Calculated properties

Q: What does GGA-PBEsol give for substitutional Ru on the Ti site (Ru(Ti)) in pseudobrookite MgTi2O5 (1 in 12)?
A: The net spin moment of the cell is 2 μB.

Q: What does HSE give for Ag substituting for Mg in MgSO4 (Pmn21) (1 in 4)?
A: The net spin moment of the cell is 1 μB and the largest spin moment on one atom is 0.566 μB.

Q: What does MGGAC give for a neutral vacancy on the Sr sublattice (V(Sr)) (3-fold site) in Sr4N2HBr (R-3m) (32-atom cell)?
A: The net spin moment of the cell is 1.968 μB and the largest spin moment on one atom is 0.458 μB.

Task: estimate the r²SCAN result for substitutional Fe on the vanadium site (Fe(V)) in CaV2O5 (Pmmn) (1 in 8) (remark: not the ground state).
Answer: net spin moment of the cell 11 μB and largest spin moment on one atom 3.736 μB

Task: estimate the PBEsol+U result for a neutral vacancy on the Mn sublattice (V(Mn)) in TiMnO4 (P2/c) (24-atom cell) (remark: not the ground state).
Answer: net spin moment of the cell 5 μB and largest spin moment on one atom 2.930 μB

Task: estimate the GGA-PBEsol result for substitutional Zn on the Ag site (Zn(Ag)) in NaAgV2O4F4 (P2/c) (1 in 4).
Answer: net spin moment of the cell 1 μB and largest spin moment on one atom 0.250 μB

Task: estimate the GGA-PBEsol result for a neutral O vacancy (site 3 of 6) in K2Cu3Se4O12 (P-1) (42-atom cell).
Answer: net spin moment of the cell 4 μB and largest spin moment on one atom 0.557 μB

Q: What does BLYP+U+SOC give for substitutional Er on the Y site (Er(Y)) in YRhH6 (R-3m) (1 in 4) (remark: doubtful)?
A: The net spin moment of the cell is 2.89 μB, the largest spin moment on one atom is 2.860 μB and the largest orbital moment on one atom, in size is 1.981 μB.